First-principles data

Compound	Symmetry	Method	Hole mass (harmonic mean over directions) [m_e]	Shear modulus (Hill average) [GPa]	Young's modulus (Hill average) [GPa]	Elastic constant C11 [GPa]	Elastic constant C12 [GPa]
Ag2KFrTe2	P-3m1, No. 164	GGA-PBEsol	0.105	15.33	38.69	71.03	32.17